Computed values

Hf2ZrTiO8 in Cmmm | hybrid DFT (HSE06) | lattice parameter along the a axis 6.735 Å | unit cell dimension b 6.738 Å | length of lattice vector c 6.312 Å | volumetric mass density 7.236 g/cm^3 | average nearest-neighbor distance ⟨dNN⟩ 2.015 Å
In5P3As2 in I-4m2 | DFT (r2SCAN) | E_f -0.38 eV/atom